DFT results

YSc$_{2}$N$_{3}$ [C2/c]; mBJ; hole mass (harmonic mean over directions) 0.403 m_e
CdZnGe$_{4}$O$_{10}$ [Amm2], -1.6% biaxial strain in the (001) plane; r2SCAN (remark: doubtful); hole mass (harmonic mean over directions) 1.282 m_e